First-principles data

We ran DFT-r2SCAN on an O atom (bonded to 4 In; 4.00 Å from the defect) at interstitial H (charge +1; as a hydroxyl; nearest metals In at 2.6 Å, In at 2.6 Å, Ga at 2.8 Å, In at 2.8 Å and In at 3.2 Å) in amorphous ternary oxide containing indium and gallium in a mole ratio of 3 to 1 (remark: such values missed their lab check; a learned potential made the glass; includes a lasting rearrangement of the glass) and found that its C_Q(¹⁷O) is 2.98 MHz and its η_Q is 0.63. We ran DFT-r2SCAN on an O atom (neighbours Ga at 1.87 Å (which has 4 O), In at 2.15 Å (5 O), In at 2.17 Å (5 O); 2.83 Å from the defect) at an O vacancy holding one H (charge +1; as H on metal; the missing O was bonded to 1 In, 1 Ga and 2 Zn; nearest metals Zn at 2.0 Å, Zn at 2.0 Å, In at 2.5 Å, Ga at 2.9 Å and Ga at 3.2 Å) in amorphous In-Ga-Zn oxide (In:Ga:Zn = 3:1:2) (remark: such values missed their lab check; a learned potential made the glass) and found that its C_Q(¹⁷O) is 4.12 MHz and its η_Q is 0.43.